When PdPtGe$_{2}$ in Pmc2$_{1}$ is calculated with r²SCAN, the L* (CIELAB colour) is 79, the a* value is -2, the colour coordinate b* is 1 and the chroma (C*$_{ab}$) is 2.
When Y3Pt2Ga9 in Immm is calculated with r²SCAN, the L* (CIELAB colour) is 80, the a* value is 1, the colour coordinate b* is 0.00 and the chroma (C*$_{ab}$) is 1.
We ran r²SCAN on IrPtAg in P4/nmm and found that its L* (CIELAB colour) is 89, its a* value is 2, its colour coordinate b* is 4 and its chroma (C*$_{ab}$) is 4.
When Ta$_{11}$W in Cmmm is calculated with r²SCAN, the L* (CIELAB colour) is 70, the a* value is 6, the colour coordinate b* is -3 and the chroma (C*$_{ab}$) is 7.
We ran r²SCAN on La2RuIn in Amm2 and found that its L* (CIELAB colour) is 80, its a* value is -2, its colour coordinate b* is 3 and its chroma (C*$_{ab}$) is 3.
We ran r²SCAN on PrIrP in I4$_{1}$md and found that its L* (CIELAB colour) is 76, its a* value is -2, its colour coordinate b* is 3 and its chroma (C*$_{ab}$) is 4.
When La$_{3}$PS$_{2}$ in Immm is calculated with r²SCAN+rVV10, the L* (CIELAB colour) is 42, the a* value is -8, the colour coordinate b* is -21 and the chroma (C*$_{ab}$) is 22.
When Ti$_{3}$IrN in Cmcm is calculated with r²SCAN, the L* (CIELAB colour) is 76, the a* value is -1, the colour coordinate b* is 3 and the chroma (C*$_{ab}$) is 3.
We ran r²SCAN on PtGeBi in P2$_{1}$3 and found that its L* (CIELAB colour) is 82, its a* value is 2, its colour coordinate b* is -3 and its chroma (C*$_{ab}$) is 4.
When YTaC$_{2}$ in Pnma is calculated with r²SCAN, the L* (CIELAB colour) is 72, the a* value is -1, the colour coordinate b* is 5 and the chroma (C*$_{ab}$) is 5.
We ran r²SCAN on CuTiS$_{2}$ in R3m and found that its L* (CIELAB colour) is 65, its a* value is 10, its colour coordinate b* is 1 and its chroma (C*$_{ab}$) is 10.
We ran r²SCAN on ZrIr$_{3}$B$_{2}$ in P6/mmm and found that its L* (CIELAB colour) is 78, its a* value is 0.00, its colour coordinate b* is 1 and its chroma (C*$_{ab}$) is 1.
We ran r²SCAN on La$_{2}$NiCuZn$_{4}$ in Amm2 and found that its L* (CIELAB colour) is 82, its a* value is -3, its colour coordinate b* is 2 and its chroma (C*$_{ab}$) is 4.
When V$_{2}$RuB$_{2}$ in Cmmm is calculated with r²SCAN, the L* (CIELAB colour) is 80, the a* value is 1, the colour coordinate b* is 0.00 and the chroma (C*$_{ab}$) is 1.
When La2Ag3Au in Pmm2 is calculated with r²SCAN, the L* (CIELAB colour) is 81, the a* value is 0.00, the colour coordinate b* is 7 and the chroma (C*$_{ab}$) is 7.
When Mg$_{5}$Rh$_{6}$Zn in Immm is calculated with r²SCAN, the L* (CIELAB colour) is 77, the a* value is 3, the colour coordinate b* is 1 and the chroma (C*$_{ab}$) is 3.
We ran r²SCAN on YGe2 in Cmmm and found that its L* (CIELAB colour) is 75, its a* value is 6, its colour coordinate b* is 3 and its chroma (C*$_{ab}$) is 6.
We ran r²SCAN on Pt2AgAu in P4mm and found that its L* (CIELAB colour) is 84, its a* value is 0.00, its colour coordinate b* is 4 and its chroma (C*$_{ab}$) is 4.
We ran r²SCAN on YMnRu in Imma and found that its L* (CIELAB colour) is 79, its a* value is 3, its colour coordinate b* is 1 and its chroma (C*$_{ab}$) is 3.
When Sc$_{4}$BiAs$_{2}$ in Cmcm is calculated with r²SCAN, the L* (CIELAB colour) is 71, the a* value is -3, the colour coordinate b* is 1 and the chroma (C*$_{ab}$) is 3.
We ran r²SCAN on SrRuIrGa2 in I-4m2 and found that its L* (CIELAB colour) is 73, its a* value is 1, its colour coordinate b* is 1 and its chroma (C*$_{ab}$) is 1.
When EuPo (europium polonide) in Fm$\bar{3}$m is calculated with r²SCAN+rVV10, the L* (CIELAB colour) is 56, the a* value is 0.00, the colour coordinate b* is -9 and the chroma (C*$_{ab}$) is 9.
When Ti$_{4}$MnRh$_{5}$ in P4/mmm is calculated with r²SCAN, the L* (CIELAB colour) is 74, the a* value is 1, the colour coordinate b* is -3 and the chroma (C*$_{ab}$) is 3.
When Rh$_{7}$Sn$_{3}$ in C2/m is calculated with r²SCAN, the L* (CIELAB colour) is 84, the a* value is -1, the colour coordinate b* is 2 and the chroma (C*$_{ab}$) is 3.
We ran r²SCAN on V$_{4}$Ga$_{2}$CN in P$\bar{3}$m1 and found that its L* (CIELAB colour) is 77, its a* value is -2, its colour coordinate b* is 2 and its chroma (C*$_{ab}$) is 3.
We ran r²SCAN on Zr$_{2}$CuAu in Pmma and found that its L* (CIELAB colour) is 80, its a* value is -2, its colour coordinate b* is -3 and its chroma (C*$_{ab}$) is 4.
When Ag$_{4}$AuGa in Amm2 is calculated with r²SCAN, the L* (CIELAB colour) is 92, the a* value is 0.00, the colour coordinate b* is 4 and the chroma (C*$_{ab}$) is 4.
When YbCo$_{2}$Si$_{2}$ in I4/mmm is calculated with r²SCAN, the L* (CIELAB colour) is 73, the a* value is 8, the colour coordinate b* is 6 and the chroma (C*$_{ab}$) is 10.
We ran r²SCAN on YMg$_{4}$In$_{2}$ in P4$_{2}$/mnm and found that its L* (CIELAB colour) is 84, its a* value is 0.00, its colour coordinate b* is 2 and its chroma (C*$_{ab}$) is 2.
We ran r²SCAN on Nb$_{4}$InC$_{2}$Sb in P$\bar{6}$m2 and found that its L* (CIELAB colour) is 77, its a* value is 2, its colour coordinate b* is -1 and its chroma (C*$_{ab}$) is 2.
When BaZn$_{4}$Sn$_{3}$ in P4/mmm is calculated with r²SCAN, the L* (CIELAB colour) is 79, the a* value is 2, the colour coordinate b* is -4 and the chroma (C*$_{ab}$) is 5.
We ran r²SCAN on CaY$_{2}$Sn$_{9}$ in P4/mmm and found that its L* (CIELAB colour) is 90, its a* value is 0.00, its colour coordinate b* is 3 and its chroma (C*$_{ab}$) is 3.